amorphous SiO2 with 4.1×10¹⁴ OH/cm², reaction [CHO2]* + MoO2Cl2 → Cl* + [CHO2]MoO2Cl at a full inhibitor layer of HCOOH (bound by HCOOH + OH* → CHO2* + H2O; 4.1 per nm²), less one molecule per cell,, 10 Pa gas pressure, 1.45 nm² cell by transition-state theory on HSE06-D3(BJ)//r²SCAN+rVV10 (remark: not checked against measurements; one patch of a glass that a learned potential made; the slab has a lower form; with estimated vibrations) => lg(r_net / s⁻¹) per site, competing pathways excluded, T = 250 °C -8.2, lg(r_net / s⁻¹) per site, competing pathways excluded, T = 400 °C -6.5, lg(r_net / s⁻¹) per site, competing pathways excluded, T = 550 °C -5.5